DFT results

When a sheet of ZrSeTe (-2% biaxial strain in its plane) is calculated with DFT (PBE), the mean density of states in a window of roughly ±0.2 eV centred on EF is 0.290 states/eV per atom, the energy difference ΔE with respect to the unstrained lattice is 7.997 meV per atom and the average in-plane stress (tensile positive) is -1.175 N/m. When TaSi2CGe2 [Imm2, #44] is calculated with DFT (PBEsol), the mean density of states in a window of roughly ±0.2 eV centred on EF is 0.326 states/eV per atom. We ran optB88-vdW on Si3CGe2 [P3m1] (remark: doubtful) and found that its mean density of states in a window of roughly ±0.2 eV centred on EF is 0.118 states/eV per atom. When Ag5CuSn2 [Pmm2] is calculated with r2SCAN+rVV10, the mean density of states in a window of roughly ±0.2 eV centred on EF is 0.283 states/eV per atom. When MnFe4Pt2Ni3 [Pm] is calculated with DFT (PBE), the mean density of states in a window of roughly ±0.2 eV centred on EF is 0.702 states/eV per atom, the spin polarization near the Fermi level is -41.81 % and the max. atomic spin moment ms is 3.352 Bohr magnetons. We ran DFT (PBE) on titanium cobalt nickel silicide (Ti3Co2NiSi3) [Amm2, #38] (+0.75% biaxial strain in the (001) plane) and found that its mean density of states in a window of roughly ±0.2 eV centred on EF is 0.773 states/eV per atom, its energy difference ΔE with respect to the unstrained lattice is 1.477 meV per atom and its average in-plane stress (σxx + σyy)/2 (tensile > 0) is 2.508 GPa. We ran LAK on IrMn [P4/mmm] (+1.5% uniaxial strain along [110]) and found that its mean density of states in a window of roughly ±0.2 eV centred on EF is 0.706 states/eV per atom, its average vF is 5.370 10⁵ m/s and its spin polarization near the Fermi level is 22.25 %. When K [Fm-3m] is calculated with DFT (PBEsol), the mean density of states in a window of roughly ±0.2 eV centred on EF is 0.757 states/eV per atom, the average vF is 8.118 10⁵ m/s, the intraband plasma frequency ωp (isotropic average) is 4.227 eV, the ρ0λ averaged over transport directions is 21.81 10⁻¹⁶ Ω m² and the energy relative to bcc is 1.99 meV per atom. As measured, K (Im-3m) has a plasma energy of 3.94 eV (from optical plasma edge, core polarisation neglected). When VMoN2 [P-3m1] (+2.4% biaxial strain in the (0001) plane, other dimensions held) is calculated with DFT (PBEsol), the mean density of states in a window of roughly ±0.2 eV centred on EF is 0.497 states/eV per atom, the average vF is 4.649 10⁵ m/s, the energy difference ΔE with respect to the unstrained lattice is 25.27 meV per atom and the average in-plane stress (σxx + σyy)/2 (tensile > 0) is 17.74 GPa. We ran revPBE on intermetallic NiPt [Pm-3m, #221] and found that its mean density of states in a window of roughly ±0.2 eV centred on EF is 1.772 states/eV per atom and its average vF is 3.064 10⁵ m/s. We ran WC on WP [P-6m2] (at 2.5 GPa) and found that its mean density of states in a window of roughly ±0.2 eV centred on EF is 0.371 states/eV per atom and its average vF is 6.974 10⁵ m/s. When intermetallic Ta2In3 [P4/m, #83] is calculated with DFT (r2SCAN), the mean density of states in a window of roughly ±0.2 eV centred on EF is 0.537 states/eV per atom. When Ti2V2Si3Ge [Pm, #6] (+2.4% uniaxial strain along [100], other dimensions held) is calculated with DFT (PBE), the mean density of states in a window of roughly ±0.2 eV centred on EF is 0.729 states/eV per atom, the energy difference ΔE with respect to the unstrained lattice is 7.019 meV per atom and the uniaxial normal stress (compression negative) is 6.425 GPa. We ran DFT (PBEsol) on hafnium niobium carbide (Hf3Nb3C4) [P3m1, #156] (at 16 GPa) and found that its mean density of states in a window of roughly ±0.2 eV centred on EF is 0.510 states/eV per atom. When intermetallic Be4ReGa [F-43m, #216] (+1% uniaxial strain along [111]) is calculated with vdW-DF, the mean density of states in a window of roughly ±0.2 eV centred on EF is 0.539 states/eV per atom. When cobalt nickel silicide (CoNi2Si6) [Immm, #71] (+2% uniaxial strain along [100], other dimensions held) is calculated with DFT (PBEsol), the mean density of states in a window of roughly ±0.2 eV centred on EF is 0.162 states/eV per atom.